First-principles data

Calculations on La6ZnSi2 (Immm) with r²SCAN yield an incompressibility of 37 GPa.
Calculations on CF₂Tb₂ (P3̄m1, no. 164) with r²SCAN+D4 yield an incompressibility of 131 GPa.
With r²SCAN, we obtain for Ir₂NdSi₂ (P4/nmm, no. 129) an incompressibility of 186 GPa.
Calculations on S₅Sc₆Si (C2/m, no. 12) with r²SCAN yield an incompressibility of 98 GPa.
Calculations on Hf₆NO (R3̄, no. 148) with r²SCAN+rVV10 yield an incompressibility of 163 GPa.
With r²SCAN+U, we obtain for O₆SrW₂ (C2/m, no. 12) an incompressibility of 98 GPa.
With r²SCAN+rVV10, we obtain for Ag₂CuSbSe₄ (I4̄2m, no. 121) an incompressibility of 57 GPa.
Calculations on CoGaMnV (F4̄3m, no. 216) with r²SCAN yield an incompressibility of 89 GPa.